r2SCAN+U gives Li4Ni4FeO9 (C2/m) a volumetric specific heat at 298 K from r2SCAN+U harmonic phonons of 3.77 MJ/(m³·K).
derived from harmonic phonons (r2SCAN+U, with PBE+U's Born charges) gives GaCrF₆ (R-3, No. 148) a volumetric specific heat at 298 K from r2SCAN+U harmonic phonons of 2.85 MJ/(m³·K).
derived from harmonic phonons (r2SCAN+U, with PBEsol+U's Born charges) gives Li₆CuCo₂O₆F₃ (P-31m, No. 162) a volumetric specific heat at 298 K from r2SCAN+U harmonic phonons of 3.83 MJ/(m³·K).
derived from harmonic phonons (r2SCAN+U, with PBEsol+U's Born charges) predicts that Li₂VO₃ (C2/m, No. 12) has a volumetric specific heat at 298 K from r2SCAN+U harmonic phonons of 3.55 MJ/(m³·K).